First-principles data

compound & system & theory & mean palladium–oxygen distance for coordinated OH⁻ [Å] & ⟨nHB⟩ donated to outer-shell waters & average number of HBs accepted from the outer solvating waters \\
\hline
[Pd(OH)6]²⁻ dissolved in water & octahedrally coordinated, singlet spin state & B3LYP-D4/C-PCM with 12 explicit outer waters & 2.011 & 5.7 & 11.3 \\